DFT results

compound, space group, functional, computed Eg [eV]
triclinic SnLiSe2, P-1, DFT-HSE06, 1.96
orthorhombic Ga2Ca2Se2S3, Pbca, DFT-r2SCAN, 2.45
monoclinic ZrSc8N6, C2/m, DFT-r2SCAN, 0.00
orthorhombic ZrTl2O3, Pnma, DFT-HSE06, 2.08
hexagonal TiHf2, P63/mmc, DFT-r2SCAN, 0.00
Cu2MoO5, C2/m, DFT-r2SCAN, 1.00
tetragonal GaCu2BSe4, I-4, DD-r2SCANH with spin-orbit coupling, 2.00
rhombohedral Sb10Se3, R-3m, DFT-HSE06, 0.00
orthorhombic Ga2SrSi2O8, Pnma, DFT-HSE06, 5.87
tetragonal Zr2Ba3O7, I4/mmm, TASK, 4.42
tetragonal Pt2GdSi2, P4/nmm, DFT-r2SCAN, 0.00
Ag2SiO3, P212121, DFT-HSE06, 2.03